First-principles data

Within PBEsol on r²SCAN geometries, an Ge atom occupying an Ta site in amorphous Ta$_{50}$N$_{32}$O$_{18}$ (mean over sites) (remark: not checked against measurements; a learned potential made the glass; some hops end in hardly any well; sites were chosen for an easy hop of the host's atom) is found to have a barrier to jump into a neighbouring Ta vacancy of 1.82 eV. Within RPBE on r²SCAN geometries, an Sb atom occupying an Ta site in amorphous TaC (mean over sites) (remark: not checked against measurements; a learned potential made the glass; other atoms move most in some hops; sites were chosen for an easy hop of the host's atom) is found to have a barrier to jump into a neighbouring Ta vacancy of 0.84 eV and a vacancy-mechanism activation energy referenced to Ta self-diffusion, ΔE$_m$ − E$_b$ with E$_b$ positive for attraction of -1.27 eV.